{"compound": "the reaction CCCHCC* → CCHCC* + C* on Al/Ru-terminated RuAl(110)", "method": "rev-vdW-DF2", "length of the breaking C-C bond at the TS [Å]": 2.15, "magnitude of the imaginary frequency at the transition state in the rigid-slab approximation [cm-1]": 317, "net Bader charge of the adsorbate at the transition state [e]": -2.81, "ΔZPE‡ (forward) [eV]": -0.06}